Calculations on Ba13Au14Sb14 [P-3, trigonal] with r2SCAN yield a net spin moment of 0.00 μ_B/atom.
Calculations on Ga2(SeO4)3 [R-3, rhombohedral] with HSE06 yield a net spin moment of 0.00 μ_B/atom.